First-principles data

Crystal & Case & Functional & Remark & Oxygen-17 quadrupolar coupling C_Q [MHz] \\
\hline
amorphous InGaZnO4 (cooled at 3 K/ps) & O atom (bonded to 1 In, 1 Ga and 1 Zn; 3.62 Å from the defect) at interstitial H (charge -1; as a hydroxyl; nearest metals Zn at 2.5 Å, Ga at 2.7 Å, Ga at 2.8 Å, Zn at 2.8 Å and In at 2.9 Å) & LAK on r2SCAN geometries & such values missed their lab check; a learned potential made the glass; metals trap two of the electrons, and in HSE06 such forms are almost never as stable as charge +1 & 4.83 \\